Computed values

(-111)-oriented monoclinic HfO2 after surface hydroxylation (2.3 × 10¹⁴ terminal and 2.3 × 10¹⁴ bridging OH groups/cm²), F atom (bonded to C; one of 3 alike) of intact adsorbed CF3COOH, 0.76 nm⁻² coverage
functional: r²SCAN+rVV10
remark: at best metastable, as a reacted form is lower; a bond of the surface opens
bond distance R(F–C): 1.34 Å
vertical position with respect to the top non-H surface atom prior to adsorption: 1.6 Å